DFT results

Calculations on a vacancy of C next to a vacancy of Si in 3C-SiC (F-43m) (3C polytype, charge -1, spin 1/2, about Cs symmetry) with DD-PBE0 on HSE06 geometries yield a net spin on all the C atoms of 0.96 electrons and a net spin on all the Si atoms of 0.04 electrons.